Formula; Symmetry; Case; experimental value; Functional; Result
HfGeO4; No. 15; -; -; vdW-DF-C09; "calculated maximum bandgap in the neighbourhood of the Fermi energy 3.893 eV; calculated HOMO-LUMO gap 3.893 eV"
wurtzite BeO; -; Rh on the Be site, 1 in 18; undoped BeO (P63mc): band gap 10.6 eV; HSE06; "calculated maximum bandgap in the neighbourhood of the Fermi energy 3.467 eV; calculated HOMO-LUMO gap 3.467 eV; net spin magnetization integrated over the cell 3 Bohr magnetons"